At the r2SCAN level, CuAlSiSe₄ (I4̄) shows a net magnetic moment of 0.0 μB/atom.
According to r²SCAN+U+rVV10, Na₂Li₃Fe₅O₁₀ (P2₁/m) has a net magnetic moment of 0.0 μB/atom.
At the r²SCAN+D3 level, Ti₅SbSe₃ (Cm) shows a net magnetic moment of 0.0 μB/atom.
According to r2SCAN, Mg₂Cr₈Ir₄Pd₉Ag (P4/mmm) has a net magnetic moment of 0.0 μB/atom.